PrScS3 (#62), (101) slab
functional: r2SCAN meta-GGA
specific surface energy: 0.8 J m⁻²

AcAsS (#11)
functional: HSE06 hybrid DFT
computed band-gap energy: 0.9 eV

Hf2NbWC4 (R-3m), dilute Cu solute
functional: r2SCAN meta-GGA
copper heat of solution: 3.07 eV
Cu solution enthalpy at saturation: 3.07 eV
V(cell with one Cu solute) − V(pristine cell): 8.5 Å3
ΔH_sol(saturation) − ΔH_sol(elemental reference): 0.00 eV

Zr5Al13Ge2 (#12), (22-3) slab
functional: r2SCAN meta-GGA
work function φ: 4.1 eV

Er3Zn4Si4 (Immm)
functional: r2SCAN meta-GGA
ΔHf: -0.6 eV atom⁻¹

Ni2GaSn2 (#164)
functional: r2SCAN meta-GGA
net magnetization: 0.0 μ_B/atom

Lu2TiO5 (#63)
functional: r²SCANh
volume per atom: 14 Å^3/atom

Lu6Y4Te15 (#167)
functional: r²SCAN+D4
density: 6.44 g cm⁻³
energy above the lowest-energy combination of other phases: 44 meV per atom

ordered In2Se1.5S1.5 (#109)
functional: r²SCAN+rVV10
bulk modulus B: 54 GPa

Zr6Pd2Hg (#139)
functional: r2SCAN meta-GGA
density: 8.52 g cm⁻³
energy above the lowest-energy combination of other phases: 13 meV per atom
cohesive energy Ec: 5.15 eV atom⁻¹
electronic density of states at the Fermi level N(EF): 0.65 per eV per atom

CsSe4S5 (P-1)
functional: r²SCAN+rVV10
shear modulus G: 6 GPa
Young's modulus (Y): 16 GPa

NiGaGe (#166), (01-12) slab, NSP calculation
functional: r2SCAN meta-GGA
work function φ: 4.8 eV

SnO(SO4) (#15), (100) slab
functional: r2SCAN meta-GGA
specific surface energy: 0.5 J m⁻²

Cr8Mn (#139)
functional: DFT (PBEsol)
ΔHf: 0.0 eV atom⁻¹

CsInO2 (#122)
functional: HSE06 hybrid DFT
volume per atom: 21 Å^3/atom

Sc2Pd6Be (#225)
functional: r2SCAN meta-GGA
ΔHf: -0.8 eV atom⁻¹

Ag3TaTe4 (P-43m), (110) surface
functional: r²SCAN+rVV10
specific surface energy: 0.5 J m⁻²

CaNiGa2 (#63), (010) slab, slab: large
functional: RPBE
E_ads(C) from RPBE: 3.22 eV
E_ads of CO (RPBE): -1.00 eV
DFT-RPBE adsorption energy of atomic carbon minus that of CO: 4.22 eV

K4Ta2Se9 (#7)
functional: SCAN
volume per atom: 34 Å^3/atom

Zr2N2Te (#137)
functional: r2SCAN meta-GGA
volume per atom: 20 Å^3/atom

CuIn2AsTe2 (I-4m2)
functional: HSE06 hybrid DFT
computed Eg (direct): 0.63 eV
computed band gap in the presence of spin-orbit coupling: 0.42 eV

W4BeB4 (Cmcm)
functional: a learned potential, on a structure that the potential relaxed and DFT didn't
MLIP-relaxed volume (no DFT relaxation): 9.96 Å^3/atom
energy of formation ΔEf from a machine-learned interatomic potential at the geometry optimized with that potential rather than DFT: -0.276 eV atom⁻¹
MLIP energy above competing phases (MLIP-relaxed structure, no DFT relaxation): 61 meV per atom

Ti5IrO12 (#65)
functional: r²SCAN+U
volume per atom: 11 Å^3/atom

ordered Sn0.75Ge0.25Se (#26), NSP calculation
functional: r²SCAN+rVV10
density: 5.86 g cm⁻³
cohesive energy Ec: 3.54 eV atom⁻¹

Sc8Ti7N14 (#2)
functional: r2SCAN meta-GGA
density: 4.73 g cm⁻³
energy above the lowest-energy combination of other phases: 26 meV per atom
cohesive energy Ec: 6.57 eV atom⁻¹
electronic density of states at the Fermi level N(EF): 0.33 per eV per atom

Ba3VSe5 (#62), (010) slab, slab: large
functional: the study of adsorption in HSE06+D4 (starting from r²SCAN+rVV10's structures)
HSE06-D4 Ead of H: -0.32 eV

Zn2VO4 (#74)
functional: HSE06 hybrid DFT
site magnetic moment (max.): 0.78 μ_B
saturation magnetization: 0.00 T
ferromagnetic stabilization energy relative to the lowest competing magnetic order: -7 meV per magnetic atom

Mg3NiNb2O9 (P321)
functional: HSE06 hybrid DFT
computed Eg (direct): 4.99 eV

In3Al3SiS8 (P222)
functional: r²SCAN+rVV10
remark: with most of the surface rearranged
mean surface energy of the equilibrium morphology: 0.35 J m⁻²
dominant facet family's share of the equilibrium crystal shape (ECS) area: 52 %
flatness of the equilibrium crystal habit: 1.3
elongation ratio of the Wulff shape: 3.13
ECS sphericity: 0.76
formation energy E_f of 5 nm NPs: -0.853 eV atom⁻¹

Pd3Se4 (#227)
functional: r2SCAN meta-GGA
ΔHf: -0.3 eV atom⁻¹

MgWN2 (#186)
functional: r2SCAN meta-GGA
density: 9.17 g cm⁻³
cohesive energy Ec: 5.63 eV atom⁻¹

Bi2Al8O15 (C2/c)
functional: r2SCAN meta-GGA
bulk modulus B: 175 GPa